- PtK2C2 (space group P-3m1), -2% biaxial strain in the (0001) plane: PBE (remark: doubtful) directionally averaged hole effective mass (harmonic mean) 0.523 m0
- Sn2TiSiO8 (space group C2/m): r²SCAN calculated min. direct gap 2.240 eV
- AlLiC2O6 (space group R-3): BLYP atomic volume 9.3 Å³/atom
- ordered GaP0.5As0.5 (space group Pm), +2.4% biaxial strain in the (010) plane, other dimensions held: LDA electron effective mass 0.05 m0